DFT results

[r2SCAN meta-GGA] amorphous InGaZnO4 of low density (5.24 g/cm³), O atom (bonded to 2 In and 1 Ga; 3.93 Å from the defect) at an O vacancy (charge 0; the missing O was bonded to 2 Ga and 1 Zn; nearest metals Zn at 1.5 Å, Ga at 1.5 Å, Ga at 2.6 Å, In at 3.3 Å and In at 3.8 Å) (remark: not checked against measurements; a learned potential made the glass; includes a lasting rearrangement of the glass; with the core hole its sign may differ): initial-state O 1s binding-energy shift (relative to its element's mean in the defect-free film) = -0.10 eV, initial-state O 1s binding-energy shift (relative to the same atom without the defect) = -0.09 eV